Fe3Ni5 (space group P4/mmm); PET-OMat-S (machine-learned potential); volume 11.1 Å³ per atom
AuIn3As2Se2 (space group P-4m2); r²SCAN; volume 28.1 Å³ per atom
PdAgCuS4 (space group Imma), at 1.5 GPa; r²SCAN; volume 18.3 Å³ per atom
Cs2TaOBr5 (space group I4mm); PET-MAD-S 1.6 (machine-learned potential); volume 34.1 Å³ per atom
Hg5ZnSe5Te (space group P3), +3% (0001) biaxial strain; OFR2; volume 29.7 Å³ per atom
PbGe3Te4 (space group Pm); PBEsol; volume 28.5 Å³ per atom
SnF2O3S2 (space group P3121); r²SCAN+D3(BJ); volume 15.2 Å³ per atom
WPt3 (space group R-3m); PBEsol; volume 15.1 Å³ per atom